Simulation summary

Crystal	Space group	Functional	Result
CsPuH2Br8	P-1	r2SCAN+rVV10	electron effective mass mn* (density of states) 22 m_0; electron effective density of states (Nc) at room temperature 2.7e+21 cm⁻³; E(next same-spin CB) − E(lowest CB) 0.10 eV; effective mass of a hole (m*h) 6.3 m_0; hole density-of-states effective mass 7.8 m_0; valence-band effective DOS at room temperature 5.5e+20 cm⁻³
Mn(SO4)Cl	C2/c	r2SCAN+U	electron effective mass mn* (density of states) 11 m_0; electron effective density of states (Nc) at room temperature 9.3e+20 cm⁻³; E(next same-spin CB) − E(lowest CB) 0.24 eV; effective mass of a hole (m*h) 5.2 m_0; hole density-of-states effective mass 6.2 m_0; valence-band effective DOS at room temperature 3.9e+20 cm⁻³
CuScSn2S5 (copper scandium tin sulfide)	Cmc21	r²SCAN	electron effective mass mn* (density of states) 1.4 m_0; electron effective density of states (Nc) at room temperature 4e+19 cm⁻³; ΔE to next CB 0.16 eV; effective mass of a hole (m*h) 1.1 m_0; hole density-of-states effective mass 2.3 m_0; valence-band effective DOS at room temperature 9e+19 cm⁻³
CoHfF6 (cobalt hafnium fluoride)	R-3m	r2SCAN+U	electron effective mass mn* (density of states) 12 m_0; electron effective density of states (Nc) at room temperature 1.1e+21 cm⁻³; E(next same-spin CB) − E(lowest CB) 1.10 eV; effective mass of a hole (m*h) 33 m_0; hole density-of-states effective mass 28 m_0; valence-band effective DOS at room temperature 3.7e+21 cm⁻³
Rb2KSbSe4	I-42m	r2SCAN+rVV10	electron effective mass mn* (density of states) 0.74 m_0; electron effective density of states (Nc) at room temperature 1.6e+19 cm⁻³; ΔE to next CB 1.99 eV; effective mass of a hole (m*h) 1.8 m_0; hole density-of-states effective mass 2.7 m_0; valence-band effective DOS at room temperature 1.1e+20 cm⁻³
MgTi2O4 (magnesium titanium oxide)	Imma	r2SCAN+U	electron effective mass mn* (density of states) 11 m_0; electron effective density of states (Nc) at room temperature 8.9e+20 cm⁻³; E(next same-spin CB) − E(lowest CB) 0.15 eV; effective mass of a hole (m*h) 4.6 m_0; hole density-of-states effective mass 4.7 m_0; valence-band effective DOS at room temperature 2.6e+20 cm⁻³
C10H6Cl6N2Zn	P-4b2	r2SCAN+rVV10	electron effective mass mn* (density of states) 2.3 m_0; electron effective density of states (Nc) at room temperature 8.9e+19 cm⁻³; ΔE to next CB 0.00 eV; effective mass of a hole (m*h) 2.8 m_0; hole density-of-states effective mass 6.7 m_0; valence-band effective DOS at room temperature 4.3e+20 cm⁻³
Ba6Ge2NF	P21/c	r2SCAN+rVV10	electron effective mass mn* (density of states) 0.73 m_0; electron effective density of states (Nc) at room temperature 1.6e+19 cm⁻³; ΔE to next CB 0.14 eV; effective mass of a hole (m*h) 0.82 m_0; hole density-of-states effective mass 2.3 m_0; valence-band effective DOS at room temperature 8.8e+19 cm⁻³
CuInSeS	Cc	r²SCAN	electron effective mass mn* (density of states) 0.069 m_0; electron effective density of states (Nc) at room temperature 4.5e+17 cm⁻³; ΔE to next CB 1.80 eV; effective mass of a hole (m*h) 0.88 m_0; hole density-of-states effective mass 1.6 m_0; valence-band effective DOS at room temperature 4.9e+19 cm⁻³
BaNdCuO2(BO3)	P4bm	r²SCAN	electron effective mass mn* (density of states) 1.8 m_0; electron effective density of states (Nc) at room temperature 6.1e+19 cm⁻³; E(next same-spin CB) − E(lowest CB) 3.48 eV; effective mass of a hole (m*h) 0.60 m_0; hole density-of-states effective mass 2.4 m_0; valence-band effective DOS at room temperature 9.1e+19 cm⁻³
LiTaO2 (lithium tantalum oxide)	P63/mmc	r²SCAN	electron effective mass mn* (density of states) 6.2 m_0; electron effective density of states (Nc) at room temperature 3.8e+20 cm⁻³; ΔE to next CB 0.00 eV; effective mass of a hole (m*h) 0.71 m_0; hole density-of-states effective mass 0.76 m_0; valence-band effective DOS at room temperature 1.7e+19 cm⁻³
Li5ReO5 (lithium rhenium oxide)	C2/m	r²SCAN	electron effective mass mn* (density of states) 1.7 m_0; electron effective density of states (Nc) at room temperature 5.5e+19 cm⁻³; E(next same-spin CB) − E(lowest CB) 0.79 eV; effective mass of a hole (m*h) 3.9 m_0; hole density-of-states effective mass 10 m_0; valence-band effective DOS at room temperature 8.4e+20 cm⁻³
stringhamite (CaCuSiO4·H2O)	-	r²SCAN	electron effective mass mn* (density of states) 13 m_0; electron effective density of states (Nc) at room temperature 1.2e+21 cm⁻³; E(next same-spin CB) − E(lowest CB) 0.00 eV; effective mass of a hole (m*h) 22 m_0; hole density-of-states effective mass 9.4 m_0; valence-band effective DOS at room temperature 7.3e+20 cm⁻³
Ba2Nb2TeO10	Pbca	r²SCAN	electron effective mass mn* (density of states) 4.1 m_0; electron effective density of states (Nc) at room temperature 2.1e+20 cm⁻³; ΔE to next CB 0.00 eV; effective mass of a hole (m*h) 11 m_0; hole density-of-states effective mass 14 m_0; valence-band effective DOS at room temperature 1.3e+21 cm⁻³
BaAg2SiSe2S2	Fmm2	r2SCAN+rVV10	electron effective mass mn* (density of states) 0.22 m_0; electron effective density of states (Nc) at room temperature 2.6e+18 cm⁻³; ΔE to next CB 1.65 eV; effective mass of a hole (m*h) 0.49 m_0; hole density-of-states effective mass 0.49 m_0; valence-band effective DOS at room temperature 8.6e+18 cm⁻³
CdNiPuO6 (cadmium nickel plutonium oxide)	C2/c	r2SCAN+U	electron effective mass mn* (density of states) 8.7 m_0; electron effective density of states (Nc) at room temperature 6.4e+20 cm⁻³; E(next same-spin CB) − E(lowest CB) 0.51 eV; effective mass of a hole (m*h) 6.5 m_0; hole density-of-states effective mass 9.8 m_0; valence-band effective DOS at room temperature 7.7e+20 cm⁻³
Ba2PuHfN4 (barium plutonium hafnium nitride)	P4mm	r²SCAN	electron effective mass mn* (density of states) 1.3 m_0; electron effective density of states (Nc) at room temperature 3.7e+19 cm⁻³; E(next same-spin CB) − E(lowest CB) 0.29 eV; energy offset to the CBM of the other spin channel 0.62 eV; effective mass of a hole (m*h) 4.8 m_0; hole density-of-states effective mass 4.6 m_0
LiMnVO4 (lithium manganese vanadium oxide)	Cmcm	r2SCAN+U	electron effective mass mn* (density of states) 7.6 m_0; electron effective density of states (Nc) at room temperature 5.2e+20 cm⁻³; E(next same-spin CB) − E(lowest CB) 0.00 eV; effective mass of a hole (m*h) 7.0 m_0; hole density-of-states effective mass 7.9 m_0; valence-band effective DOS at room temperature 5.6e+20 cm⁻³
RbPbPS4	P212121	r2SCAN+rVV10	electron effective mass mn* (density of states) 2.1 m_0; electron effective density of states (Nc) at room temperature 7.9e+19 cm⁻³; ΔE to next CB 0.00 eV; effective mass of a hole (m*h) 3.6 m_0; hole density-of-states effective mass 8.0 m_0; valence-band effective DOS at room temperature 5.7e+20 cm⁻³
CsFe2PdCl8 (cesium iron palladium chloride)	C2/m	r2SCAN+U+rVV10	electron effective mass mn* (density of states) 16 m_0; electron effective density of states (Nc) at room temperature 1.6e+21 cm⁻³; E(next same-spin CB) − E(lowest CB) 0.01 eV; effective mass of a hole (m*h) 4.4 m_0; hole density-of-states effective mass 7.3 m_0; valence-band effective DOS at room temperature 4.9e+20 cm⁻³
C3H5BrN2O	P21/c	r2SCAN+rVV10	electron effective mass mn* (density of states) 2.0 m_0; electron effective density of states (Nc) at room temperature 7e+19 cm⁻³; ΔE to next CB 0.12 eV; effective mass of a hole (m*h) 3.7 m_0; hole density-of-states effective mass 8.8 m_0; valence-band effective DOS at room temperature 6.6e+20 cm⁻³
intermetallic K2In3	I4/mmm	r²SCAN	electron effective mass mn* (density of states) 0.59 m_0; electron effective density of states (Nc) at room temperature 1.1e+19 cm⁻³; ΔE to next CB 0.31 eV; effective mass of a hole (m*h) 0.57 m_0; hole density-of-states effective mass 1.5 m_0; valence-band effective DOS at room temperature 4.8e+19 cm⁻³
orthorhombic KAlO2	-	r²SCAN	electron effective mass mn* (density of states) 0.44 m_0; electron effective density of states (Nc) at room temperature 7.3e+18 cm⁻³; ΔE to next CB 0.62 eV; effective mass of a hole (m*h) 6.5 m_0; hole density-of-states effective mass 11 m_0; valence-band effective DOS at room temperature 9.2e+20 cm⁻³
K3InP2	Ibam	r2SCAN+rVV10	electron effective mass mn* (density of states) 0.20 m_0; electron effective density of states (Nc) at room temperature 2.2e+18 cm⁻³; ΔE to next CB 1.08 eV; effective mass of a hole (m*h) 2.8 m_0; hole density-of-states effective mass 3.8 m_0; valence-band effective DOS at room temperature 1.9e+20 cm⁻³